Simulation summary

| Compound | Symmetry | Case | Method | Result |
|---|---|---|---|---|
| V5TaC4 | C2/m | - | r²SCAN | work of adhesion to Cu(111) by r2SCAN 2.30 J/m² |
| GaTa2ZrC2 | P63/mmc | partner: Cu(111) | r²SCAN | work of adhesion to Cu(111) by r2SCAN 3.91 J/m² |
| NbP | P-6m2 | partner: Cu(111), face: (0 0 1) | r²SCAN | work of adhesion to Cu(111) by r2SCAN 3.68 J/m²; wetting ratio with Cu(111) by r2SCAN 1.17 |